Computed values

Compound & System & Theory & Remark & Result \\
\hline
amorphous Si3N4 with 4.3 NH2 and 4.3 NH per nm², carrying the product of N-H* + Mo(NtBu)2(NMe2)2 → N-Mo(NtBu)2(NMe2)* + HNMe2 & reaction Mo(NtBu)2(NMe2)* + H2 → MoH(NtBu)2* + HNMe2, 2.33 nm² periodic slab, gas held at 10 Pa & transition-state theory on rev-vdW-DF2//r²SCAN+rVV10 & not checked against measurements; its edge-sharing tetrahedra may be unusually reactive; one patch of a glass that a learned potential made; the reference surface relaxed to a lower form; the slab has a lower form & log10 of the rate constant of the reverse reaction in s⁻¹ at 250 °C 5.8; log10 of the reaction probability per impingement at T = 250 °C -16.2 \\
clean molybdenum (110) surface & reaction Mo(cht)(CO)3 → Mo(cht)(CO)2* + CO* (Mo(cht)(CO)3 = tricarbonyl(cycloheptatriene)molybdenum) at a full inhibitor layer of (dimethylamino)trimethylsilane (bound by SiMe3(NMe2) → SiC5H14N* + ½ H2; 2.0 per nm²), less one molecule per cell,, 1.54 nm² periodic slab, gas held at 10 Pa & transition-state theory on optB88-vdW//r²SCAN+rVV10 & not checked against measurements; from a constrained structure, not a true saddle; with estimated vibrations & log10 of the rate constant of the reverse reaction in s⁻¹ at 250 °C 11.4; base-10 logarithm of the per-site forward rate in s⁻¹ at 250 °C, assuming no reverse reaction 4.1 \\
bare W(110) & reaction Mo(PhEt)2 → C16H19Mo* + H* (by C-H scission; Mo(PhEt)2 = bis(ethylbenzene)molybdenum), 1.13 nm² cell, gas at 10 Pa & transition-state theory on rev-vdW-DF2//r²SCAN+rVV10 & this method missed its lab check on sticking probabilities; a lower, reacted state exists; crowded by its periodic images & log10 of the rate constant of the reverse reaction in s⁻¹ at 250 °C 4.9 \\
clean ruthenium (0001) surface & reaction Hf(NO3)4 → HfN4O12* (with its ring open) at a full inhibitor layer of acetylacetone (enol) (bound by Hacac → C5H7O2* + ½ H2; 2.5 per nm²), 1.57 nm² periodic slab, gas held at 10 Pa & transition-state theory on r²SCAN+rVV10 & not checked against measurements; from a constrained structure, not a true saddle; the inhibitors move aside, over an unknown barrier; the rate leaves out the wait in a deeper state, so may be far too fast; the top may be a constrained point on the way into the layer; with estimated vibrations & log10 of the rate constant of the reverse reaction in s⁻¹ at 250 °C -20.3; log10 of the reaction probability per impingement at T = 250 °C -3.6 \\
amorphous HfO$_{2}$ film surface with an areal OH density of 6.7/nm² & reaction Hf(NMe2)4 → HfC8H24N4(H)* (in which the surface's O-H bond parts, with what it took from the surface in brackets; Hf(NMe2)4 = tetrakis(dimethylamido)hafnium) at a full inhibitor layer of benzenethiol (bound by PhSH + OH* → C6H5S* + H2O; 4.2 per nm²), 1.19 nm² periodic slab, gas held at 10 Pa & transition-state theory on ωB97M-V//r²SCAN+rVV10 & not checked against measurements; a product has no bond to the surface, and might desorb; an unconfirmed saddle; one patch of a glass that a learned potential made; other bonds change too; with estimated vibrations & log10 of the rate constant of the reverse reaction in s⁻¹ at 250 °C -0.3 \\
TiN(111) capped with a complete NH layer in place of the next N layer & reaction N-H* + MoO2Cl2 → N-MoOCl2(OH)*, 0.93 nm² periodic slab, gas held at 10 Pa & transition-state theory on r²SCAN+rVV10 & this method missed its lab check on sticking probabilities & log10 of the rate constant of the reverse reaction in s⁻¹ at 250 °C 4.3 \\
clean copper (111) surface & reaction HfCp(NMe2)3 → C11H22HfN3* + H* (by C-H scission; HfCp(NMe2)3 = (cyclopentadienyl)tris(dimethylamido)hafnium) at a full inhibitor layer of butylamine (bound by BuNH2 → C4H10N* + ½ H2; 6.1 per nm²), less one molecule per cell,, 1.48 nm² periodic slab, gas held at 10 Pa & transition-state theory on optB88-vdW//r²SCAN+rVV10 & not checked against measurements; a higher saddle may lie on the way; a product has no bond to the surface, and might desorb; a surface atom is drawn up, over an unknown barrier; an unconfirmed saddle; with estimated vibrations & log10 of the rate constant of the reverse reaction in s⁻¹ at 250 °C 9.6 \\
amorphous Al$_{2}$O$_{3}$ film surface with an areal OH density of 7.2/nm² & reaction O-H* + MoCl5 → O-MoCl4* + HCl at a full inhibitor layer of (dimethylamino)trimethylsilane (bound by SiMe3(NMe2) + H* → SiC3H9* + C2H7N; 2.7 per nm²), less one molecule per cell,, 1.11 nm² periodic slab, gas held at 10 Pa & transition-state theory on rev-vdW-DF2//r²SCAN+rVV10 & not checked against measurements; one patch of a glass that a learned potential made; the slab has a lower form; with estimated vibrations & log10 of the rate constant of the reverse reaction in s⁻¹ at 400 °C 12.3; log10 of the reaction probability per impingement at T = 400 °C 0.0 \\